First-principles data

formula; symmetry; functional; platinum 5d density of states at the Fermi energy per eV per platinum atom; antimony 5s density of states at the Fermi energy per eV per antimony atom; antimony 5p density of states at the Fermi energy per eV per antimony atom
Pt2Sb; Aea2; r²SCAN; 0.39; 0.079; 0.35